Relaxed structures from a DFT study of these cases, among others:
- the reaction 1/2 Cl2(g) → Cl(surface) on initially bare Al(100), after adsorbing 0.8 Cl per nm²
- the reaction Cl(g) → Cl(surface) on initially bare Al(100), after adsorbing 0.8 Cl per nm²
- the reaction HCl(g) → Cl(surface) + 1/2 H2(g) on initially bare Al(100), after adsorbing 0.8 Cl per nm²
- the removal of one surface atom as Al(g) on initially bare Al(100), after adsorbing 0.8 Cl per nm²
- the removal of one surface atom as AlCl(g) on initially bare Al(100), after adsorbing 0.8 Cl per nm²
- the removal of one surface atom as Al(g) on bare Al(100)
- the reaction 1/2 Cl2(g) → Cl(surface) on initially bare Al(100), after adsorbing 3.1 Cl per nm²
- the reaction Cl(g) → Cl(surface) on initially bare Al(100), after adsorbing 3.1 Cl per nm²

They can include metastable forms and reference structures, such as a clean host or a free molecule. Learned potentials proposed many of the starting structures, and made any amorphous part.

The surface at one coverage (Al80Cl), relaxed in r2SCAN+rVV10 with the first 32 atoms held:
81
Lattice="11.281 0 0 0 11.281 0 0 0 27" pbc="T T F"
Al 1.41 1.41 2
Al 4.23 1.41 2
Al 7.051 1.41 2
Al 9.871 1.41 2
Al 1.41 4.23 2
Al 4.23 4.23 2
Al 7.051 4.23 2
Al 9.871 4.23 2
Al 1.41 7.051 2
Al 4.23 7.051 2
Al 7.051 7.051 2
Al 9.871 7.051 2
Al 1.41 9.871 2
Al 4.23 9.871 2
Al 7.051 9.871 2
Al 9.871 9.871 2
Al 0 0 3.994
Al 2.82 0 3.994
Al 5.641 0 3.994
Al 8.461 0 3.994
Al 0 2.82 3.994
Al 2.82 2.82 3.994
Al 5.641 2.82 3.994
Al 8.461 2.82 3.994
Al 0 5.641 3.994
Al 2.82 5.641 3.994
Al 5.641 5.641 3.994
Al 8.461 5.641 3.994
Al 0 8.461 3.994
Al 2.82 8.461 3.994
Al 5.641 8.461 3.994
Al 8.461 8.461 3.994
Al 1.412 1.409 5.992
Al 4.236 1.415 6.005
Al 7.051 1.421 6.026
Al 9.868 1.413 6.003
Al 1.411 4.231 5.992
Al 4.236 4.226 6.004
Al 7.051 4.22 6.027
Al 9.867 4.227 6.003
Al 4.229 7.049 5.995
Al 1.41 7.06 5.989
Al 7.051 7.054 5.987
Al 9.874 7.05 5.994
Al 1.41 9.862 5.989
Al 4.229 9.872 5.995
Al 7.051 9.868 5.987
Al 9.874 9.871 5.995
Al 0.002 2.819 7.99
Al 2.819 2.82 7.99
Al 0.004 5.646 7.991
Al 2.815 5.646 7.991
Al 5.633 5.659 7.999
Al 8.468 5.66 7.994
Al 0.007 8.461 8.001
Al 2.815 8.461 8.001
Al 5.642 8.46 8.011
Al 8.46 8.46 8.01
Al 0.005 11.275 7.992
Al 2.817 11.276 7.992
Al 5.634 11.262 7.997
Al 8.468 11.261 7.994
Al 5.658 2.82 8.088
Al 8.449 2.821 8.084
Al 1.41 1.408 10.044
Al 4.185 1.39 10.022
Al 9.919 1.389 10.022
Al 1.41 4.233 10.043
Al 9.922 4.248 10.021
Al 4.18 4.252 10.019
Al 4.223 7.055 10.047
Al 9.876 7.053 10.047
Al 4.225 9.867 10.047
Al 9.878 9.864 10.046
Al 7.056 1.324 10.097
Al 7.059 4.316 10.097
Al 1.409 7.053 10.052
Al 7.048 7.055 10.068
Al 1.41 9.87 10.052
Al 7.05 9.867 10.067
Cl 7.063 2.828 11.952

The surface at one coverage (Al80Cl4), relaxed in r2SCAN+rVV10 with the first 32 atoms held:
84
Lattice="11.281 0 0 0 11.281 0 0 0 27" pbc="T T F"
Al 1.41 1.41 2
Al 4.23 1.41 2
Al 7.051 1.41 2
Al 9.871 1.41 2
Al 1.41 4.23 2
Al 4.23 4.23 2
Al 7.051 4.23 2
Al 9.871 4.23 2
Al 1.41 7.051 2
Al 4.23 7.051 2
Al 7.051 7.051 2
Al 9.871 7.051 2
Al 1.41 9.871 2
Al 4.23 9.871 2
Al 7.051 9.871 2
Al 9.871 9.871 2
Al 0 0 3.994
Al 2.82 0 3.994
Al 5.641 0 3.994
Al 8.461 0 3.994
Al 0 2.82 3.994
Al 2.82 2.82 3.994
Al 5.641 2.82 3.994
Al 8.461 2.82 3.994
Al 0 5.641 3.994
Al 2.82 5.641 3.994
Al 5.641 5.641 3.994
Al 8.461 5.641 3.994
Al 0 8.461 3.994
Al 2.82 8.461 3.994
Al 5.641 8.461 3.994
Al 8.461 8.461 3.994
Al 1.396 1.408 5.997
Al 4.214 1.411 5.989
Al 7.053 1.416 5.99
Al 9.882 1.409 5.992
Al 1.418 4.217 5.973
Al 4.241 4.236 6
Al 7.04 4.233 5.988
Al 9.867 4.226 5.98
Al 4.228 7.05 5.993
Al 9.881 7.048 5.987
Al 1.41 7.054 5.985
Al 7.054 7.071 6.013
Al 1.404 9.879 5.994
Al 4.232 9.857 5.97
Al 7.049 9.875 6.011
Al 9.862 9.858 6.011
Al 5.599 0.03 7.985
Al 0.011 2.838 7.983
Al 2.808 2.821 8.002
Al 5.623 2.823 8.003
Al 8.469 2.813 7.968
Al 0.029 5.618 7.972
Al 2.8 5.64 7.965
Al 8.449 5.64 8
Al 5.651 5.664 8.049
Al 0.016 8.482 8.029
Al 2.841 8.464 7.968
Al 5.634 8.457 8.039
Al 2.809 11.275 7.977
Al 8.458 8.461 8.088
Al 8.501 11.268 8.053
Al 11.276 11.278 8.058
Al 9.939 6.936 9.896
Al 1.393 1.436 10.033
Al 4.165 1.377 10.03
Al 7.113 1.373 10.007
Al 9.888 1.476 10.008
Al 7.111 4.228 9.962
Al 9.876 4.194 10.034
Al 4.179 4.311 10.036
Al 1.463 7.032 10.004
Al 4.192 7.079 10.006
Al 6.969 9.902 9.969
Al 1.391 4.237 10.056
Al 1.377 9.859 10.087
Al 4.175 9.852 10.055
Al 5.654 2.834 11.68
Al 9.743 8.196 12.086
Cl 7.701 9.277 12.095
Cl 11.163 9.941 12.098
Cl 5.685 2.804 13.779
Cl 9.844 7.265 13.965

The surface at one coverage (Al80Cl4), relaxed in r2SCAN+rVV10 with the first 32 atoms held:
84
Lattice="11.281 0 0 0 11.281 0 0 0 27" pbc="T T F"
Al 1.41 1.41 2
Al 4.23 1.41 2
Al 7.051 1.41 2
Al 9.871 1.41 2
Al 1.41 4.23 2
Al 4.23 4.23 2
Al 7.051 4.23 2
Al 9.871 4.23 2
Al 1.41 7.051 2
Al 4.23 7.051 2
Al 7.051 7.051 2
Al 9.871 7.051 2
Al 1.41 9.871 2
Al 4.23 9.871 2
Al 7.051 9.871 2
Al 9.871 9.871 2
Al 0 0 3.994
Al 2.82 0 3.994
Al 5.641 0 3.994
Al 8.461 0 3.994
Al 0 2.82 3.994
Al 2.82 2.82 3.994
Al 5.641 2.82 3.994
Al 8.461 2.82 3.994
Al 0 5.641 3.994
Al 2.82 5.641 3.994
Al 5.641 5.641 3.994
Al 8.461 5.641 3.994
Al 0 8.461 3.994
Al 2.82 8.461 3.994
Al 5.641 8.461 3.994
Al 8.461 8.461 3.994
Al 1.405 1.405 5.99
Al 4.226 1.41 5.986
Al 7.052 1.406 5.971
Al 9.873 1.411 5.987
Al 1.412 4.226 5.985
Al 4.235 4.234 6.003
Al 7.047 4.237 6.019
Al 9.864 4.236 6
Al 4.238 7.045 6.02
Al 7.048 7.046 6.018
Al 9.862 7.047 6.003
Al 1.407 7.052 5.971
Al 1.41 9.874 5.987
Al 4.236 9.863 5.998
Al 7.047 9.861 6.002
Al 9.863 9.863 5.998
Al 0.004 0.006 7.998
Al 2.809 0.003 7.995
Al 5.63 0.01 7.978
Al 8.471 0.019 7.98
Al 0.004 2.81 7.996
Al 2.804 2.804 7.984
Al 5.627 2.799 7.985
Al 8.474 2.806 7.992
Al 0.015 5.631 7.977
Al 2.802 5.627 7.985
Al 0.019 8.472 7.979
Al 2.806 8.476 7.988
Al 5.656 5.653 8.143
Al 8.438 5.652 8.104
Al 5.654 8.436 8.1
Al 8.45 8.448 8.074
Al 4.223 1.405 10.05
Al 7.051 1.392 10.023
Al 4.182 4.179 10.001
Al 9.898 4.247 10.043
Al 1.4 7.055 10.021
Al 9.956 7.054 10.012
Al 4.245 9.888 10.046
Al 7.052 9.95 10.013
Al 9.88 9.882 10.047
Al 1.405 1.406 10.055
Al 9.875 1.424 10.058
Al 7.042 4.127 10.082
Al 1.409 4.225 10.053
Al 4.131 7.046 10.075
Al 1.422 9.876 10.053
Cl 7.804 7.903 12.518
Cl 7.013 4.498 12.568
Cl 4.455 6.921 12.585
Al 6.467 6.484 13.36
Cl 6.399 6.383 15.44

The surface at one coverage (Al80Cl8), relaxed in r2SCAN+rVV10 with the first 32 atoms held:
88
Lattice="11.281 0 0 0 11.281 0 0 0 27" pbc="T T F"
Al 1.41 1.41 2
Al 4.23 1.41 2
Al 7.051 1.41 2
Al 9.871 1.41 2
Al 1.41 4.23 2
Al 4.23 4.23 2
Al 7.051 4.23 2
Al 9.871 4.23 2
Al 1.41 7.051 2
Al 4.23 7.051 2
Al 7.051 7.051 2
Al 9.871 7.051 2
Al 1.41 9.871 2
Al 4.23 9.871 2
Al 7.051 9.871 2
Al 9.871 9.871 2
Al 0 0 3.994
Al 2.82 0 3.994
Al 5.641 0 3.994
Al 8.461 0 3.994
Al 0 2.82 3.994
Al 2.82 2.82 3.994
Al 5.641 2.82 3.994
Al 8.461 2.82 3.994
Al 0 5.641 3.994
Al 2.82 5.641 3.994
Al 5.641 5.641 3.994
Al 8.461 5.641 3.994
Al 0 8.461 3.994
Al 2.82 8.461 3.994
Al 5.641 8.461 3.994
Al 8.461 8.461 3.994
Al 1.423 1.394 5.986
Al 4.229 1.415 5.978
Al 7.033 1.409 6.009
Al 9.854 1.407 5.976
Al 1.424 4.223 6.012
Al 4.222 4.235 6.014
Al 7.036 4.231 6.018
Al 9.868 4.232 5.957
Al 1.407 7.034 6.016
Al 4.224 7.05 5.999
Al 7.046 7.039 5.984
Al 9.876 7.052 5.995
Al 1.417 9.858 5.995
Al 4.218 9.86 5.987
Al 7.049 9.865 6.001
Al 9.89 9.879 5.994
Al 11.244 2.791 7.93
Al 8.489 5.609 7.942
Al 0.003 0.009 7.977
Al 2.824 0.001 7.95
Al 5.635 0.006 7.967
Al 8.461 0.012 7.994
Al 8.458 2.81 7.987
Al 11.256 5.646 8.044
Al 5.604 8.435 8.031
Al 8.485 8.504 7.957
Al 2.843 2.795 8.072
Al 5.592 2.852 8.087
Al 2.8 5.612 8.083
Al 5.629 5.648 8.065
Al 0.041 8.431 8.067
Al 2.818 8.43 8.06
Al 1.255 4.145 9.932
Al 7.269 7.105 9.861
Al 1.434 1.406 10.027
Al 6.994 1.466 10.022
Al 9.926 1.464 10.012
Al 9.745 4.253 10.034
Al 6.973 9.895 9.995
Al 9.915 9.859 9.981
Al 1.444 9.963 9.991
Al 4.213 1.159 10.057
Al 6.988 4.26 10.084
Al 9.987 7.022 10.063
Al 4.194 9.661 10.127
Al 8.471 0.005 11.693
Cl 2.063 4.795 12.025
Cl 4.101 7.87 11.95
Cl 5.684 4.627 12.086
Al 6.095 6.871 12.095
Cl 10.982 7.323 12.315
Cl 10.118 4.03 13.287
Al 0.363 5.481 13.342
Cl 8.483 0.02 13.787
Cl 7.047 7.378 13.89
Cl 1.238 5.981 15.158

The surface at one coverage (Al80Cl12), relaxed in r2SCAN+rVV10 with the first 32 atoms held:
92
Lattice="11.281 0 0 0 11.281 0 0 0 27" pbc="T T F"
Al 1.41 1.41 2
Al 4.23 1.41 2
Al 7.051 1.41 2
Al 9.871 1.41 2
Al 1.41 4.23 2
Al 4.23 4.23 2
Al 7.051 4.23 2
Al 9.871 4.23 2
Al 1.41 7.051 2
Al 4.23 7.051 2
Al 7.051 7.051 2
Al 9.871 7.051 2
Al 1.41 9.871 2
Al 4.23 9.871 2
Al 7.051 9.871 2
Al 9.871 9.871 2
Al 0 0 3.994
Al 2.82 0 3.994
Al 5.641 0 3.994
Al 8.461 0 3.994
Al 0 2.82 3.994
Al 2.82 2.82 3.994
Al 5.641 2.82 3.994
Al 8.461 2.82 3.994
Al 0 5.641 3.994
Al 2.82 5.641 3.994
Al 5.641 5.641 3.994
Al 8.461 5.641 3.994
Al 0 8.461 3.994
Al 2.82 8.461 3.994
Al 5.641 8.461 3.994
Al 8.461 8.461 3.994
Al 9.866 4.252 5.949
Al 1.42 1.403 5.997
Al 4.226 1.415 5.987
Al 7.047 1.43 5.983
Al 9.871 1.398 5.975
Al 4.224 4.242 6.01
Al 1.419 4.262 5.985
Al 7.043 4.254 6.005
Al 1.42 7.049 6.001
Al 7.041 7.033 5.969
Al 4.232 7.06 6
Al 9.886 7.062 5.978
Al 1.413 9.868 6.015
Al 4.216 9.871 6.005
Al 7.064 9.858 5.965
Al 9.891 9.868 5.998
Al 5.685 0.015 7.92
Al 8.454 0 7.931
Al 8.464 2.839 7.947
Al 11.224 2.848 7.883
Al 8.503 5.648 7.926
Al 8.435 8.45 7.94
Al 2.769 0.009 8.021
Al 2.851 2.845 8.009
Al 2.826 5.652 8.041
Al 11.277 5.697 8.05
Al 2.822 8.449 8.04
Al 5.638 8.385 8.019
Al 5.636 2.891 8.068
Al 5.65 5.632 8.094
Al 0.028 8.455 8.091
Al 0.008 11.269 8.051
Al 4.248 9.893 9.848
Al 4.246 1.404 9.859
Al 7.041 1.391 9.917
Al 9.833 1.452 9.919
Al 1.39 4.215 9.889
Al 6.998 9.835 9.947
Al 9.811 9.853 9.894
Al 1.339 1.508 9.971
Al 7.213 4.242 10.032
Al 9.934 4.217 9.978
Al 7.067 7.044 10.021
Al 9.79 7.024 10.066
Al 8.463 11.266 11.66
Cl 5.332 6.911 11.783
Cl 2.307 4.864 11.966
Cl 3.357 9.585 11.97
Cl 11.189 7.339 12.088
Al 3.482 0.574 12.168
Cl 1.275 0.952 12.307
Cl 6.644 3.852 12.354
Cl 10.401 3.99 13.108
Al 0.55 5.541 13.215
Al 6.297 5.781 13.433
Cl 8.499 0.016 13.751
Cl 8.101 6.767 13.833
Cl 4.466 1.082 13.933
Cl 4.917 5.415 14.941
Cl 1.248 6.14 15.07

The surface at one coverage (Al80Cl16), relaxed in r2SCAN+rVV10 with the first 32 atoms held:
96
Lattice="11.281 0 0 0 11.281 0 0 0 27" pbc="T T F"
Al 1.41 1.41 2
Al 4.23 1.41 2
Al 7.051 1.41 2
Al 9.871 1.41 2
Al 1.41 4.23 2
Al 4.23 4.23 2
Al 7.051 4.23 2
Al 9.871 4.23 2
Al 1.41 7.051 2
Al 4.23 7.051 2
Al 7.051 7.051 2
Al 9.871 7.051 2
Al 1.41 9.871 2
Al 4.23 9.871 2
Al 7.051 9.871 2
Al 9.871 9.871 2
Al 0 0 3.994
Al 2.82 0 3.994
Al 5.641 0 3.994
Al 8.461 0 3.994
Al 0 2.82 3.994
Al 2.82 2.82 3.994
Al 5.641 2.82 3.994
Al 8.461 2.82 3.994
Al 0 5.641 3.994
Al 2.82 5.641 3.994
Al 5.641 5.641 3.994
Al 8.461 5.641 3.994
Al 0 8.461 3.994
Al 2.82 8.461 3.994
Al 5.641 8.461 3.994
Al 8.461 8.461 3.994
Al 1.396 1.403 6.008
Al 4.231 1.403 5.981
Al 7.069 1.408 5.998
Al 9.872 1.409 5.997
Al 1.41 4.233 6.013
Al 4.217 4.236 5.973
Al 7.067 4.239 5.984
Al 9.868 4.233 5.978
Al 1.395 7.045 5.99
Al 4.23 7.042 5.979
Al 7.068 7.044 6.003
Al 9.872 7.051 5.99
Al 1.396 9.874 5.984
Al 4.24 9.871 5.973
Al 7.052 9.875 6.016
Al 9.875 9.875 5.98
Al 5.603 2.85 7.892
Al 5.584 5.634 7.948
Al 2.856 8.467 7.899
Al 2.877 11.264 7.943
Al 8.465 0.017 8.017
Al 0.007 2.81 8.034
Al 2.788 2.823 8.016
Al 8.521 2.848 8.038
Al 2.779 5.619 8.035
Al 8.488 5.623 8.043
Al 11.279 5.649 7.997
Al 5.675 8.454 8.006
Al 8.457 8.458 8.027
Al 11.228 8.462 8.035
Al 11.256 11.243 8.047
Al 5.673 11.26 8.021
Al 7.046 1.483 9.896
Al 4.157 4.188 9.924
Al 7.037 4.217 9.931
Al 1.387 7.082 9.946
Al 1.434 9.809 9.926
Al 4.341 9.794 9.908
Al 1.409 1.354 9.958
Al 4.285 1.473 9.973
Al 7.043 7.027 9.966
Al 4.148 7.086 10.016
Al 2.966 11.158 11.545
Al 5.529 5.545 11.625
Cl 0.179 6.149 11.662
Cl 8.004 0.661 11.786
Cl 0.283 2.281 11.825
Cl 8.318 8.006 11.771
Cl 8.717 3.851 12.992
Cl 5.49 2.603 13.289
Cl 2.775 4.535 13.284
Cl 5.681 9.685 13.323
Cl 10.804 10.449 13.253
Cl 2.554 8.014 13.391
Al 7.556 2.142 13.498
Al 1.468 6.199 13.567
Al 7.095 8.16 13.631
Cl 2.705 0.418 13.694
Al 0.5 0.979 13.651
Cl 5.973 6.183 13.742
Cl 0.09 6.039 15.116
Cl 8.051 1.047 15.196
Cl 0.224 2.156 15.325
Cl 8.324 8.218 15.29

The surface at one coverage (Al80Cl24), relaxed in r2SCAN+rVV10 with the first 32 atoms held:
104
Lattice="11.281 0 0 0 11.281 0 0 0 27" pbc="T T F"
Al 1.41 1.41 2
Al 4.23 1.41 2
Al 7.051 1.41 2
Al 9.871 1.41 2
Al 1.41 4.23 2
Al 4.23 4.23 2
Al 7.051 4.23 2
Al 9.871 4.23 2
Al 1.41 7.051 2
Al 4.23 7.051 2
Al 7.051 7.051 2
Al 9.871 7.051 2
Al 1.41 9.871 2
Al 4.23 9.871 2
Al 7.051 9.871 2
Al 9.871 9.871 2
Al 0 0 3.994
Al 2.82 0 3.994
Al 5.641 0 3.994
Al 8.461 0 3.994
Al 0 2.82 3.994
Al 2.82 2.82 3.994
Al 5.641 2.82 3.994
Al 8.461 2.82 3.994
Al 0 5.641 3.994
Al 2.82 5.641 3.994
Al 5.641 5.641 3.994
Al 8.461 5.641 3.994
Al 0 8.461 3.994
Al 2.82 8.461 3.994
Al 5.641 8.461 3.994
Al 8.461 8.461 3.994
Al 1.433 1.419 5.971
Al 4.243 1.417 5.964
Al 7.027 1.385 5.993
Al 9.83 1.399 5.994
Al 1.379 4.227 5.967
Al 4.22 4.223 5.99
Al 7.086 4.232 6.003
Al 9.864 4.223 5.974
Al 7.027 7.025 5.993
Al 9.83 7.04 5.994
Al 1.433 7.059 5.971
Al 4.243 7.058 5.964
Al 1.379 9.868 5.967
Al 4.22 9.863 5.99
Al 7.086 9.873 6.003
Al 9.864 9.863 5.974
Al 2.825 0.03 7.883
Al 11.23 0.033 7.945
Al 2.825 5.671 7.883
Al 11.23 5.673 7.945
Al 5.642 2.831 7.969
Al 8.482 2.799 7.951
Al 11.278 2.752 7.965
Al 2.806 2.863 8.039
Al 5.638 5.559 7.999
Al 8.482 8.44 7.952
Al 11.279 8.392 7.965
Al 2.807 8.503 8.04
Al 5.642 8.471 7.969
Al 5.638 11.2 7.999
Al 8.433 0.015 8.158
Al 8.433 5.655 8.157
Al 4.185 1.39 9.732
Al 4.185 7.029 9.733
Al 9.917 4.115 9.833
Al 1.395 4.4 9.757
Al 9.918 9.755 9.834
Al 1.395 10.041 9.757
Al 6.967 1.409 9.995
Al 6.967 7.05 9.993
Cl 7.438 3.223 11.158
Cl 7.438 8.863 11.159
Cl 1.672 0.104 11.469
Cl 1.669 5.746 11.466
Al 4.493 0.413 12.042
Al 4.498 6.054 12.043
Cl 6.701 0.406 12.241
Al 10.54 3.209 12.177
Cl 6.703 6.046 12.244
Al 10.541 8.85 12.177
Cl 9.809 1.041 12.426
Cl 9.81 6.681 12.427
Cl 4.225 3.826 12.46
Cl 4.226 9.466 12.46
Cl 1.179 2.958 13.002
Cl 1.179 8.598 13.004
Cl 9.354 3.871 14.019
Cl 9.354 9.511 14.019
Cl 3.938 1.02 14.164
Cl 3.937 6.661 14.164
Al 9.868 0.326 14.592
Al 9.869 5.966 14.593
Al 4.321 3.196 14.653
Al 4.321 8.837 14.653
Cl 6.25 3.661 15.228
Cl 6.25 9.302 15.228
Cl 0.496 0.509 15.361
Cl 0.497 6.149 15.362
Cl 8.244 0.975 15.704
Cl 8.246 6.615 15.706
Cl 2.797 3.701 15.953
Cl 2.797 9.342 15.953
